Calculated properties

compound & symmetry & theory & remark & energy of mixing ΔE_mix (reference states: HfTiSi4 and ZrTiSi4, both in space group Amm2) [meV atom⁻¹] \\
\hline
HfZrTi2Si8 & Cm & TPSS & doubtful: it includes the strain energy of another functional's geometry & -0.102 \\